Simulation summary

Fm-3m BaTe(100) on P-1 Mg2V2O7(010) by r2SCAN+rVV10 with HSE06 band edges -> hole barrier from BaTe into Mg₂V₂O₇ 3.50 eV, electron barrier from Mg₂V₂O₇ into BaTe 1.32 eV
Sb(0001) deposited on Bi₂O₃(010) by r2SCAN+rVV10 -> minimum interfacial distance 2.10 Å, interface dipole potential 1.08 eV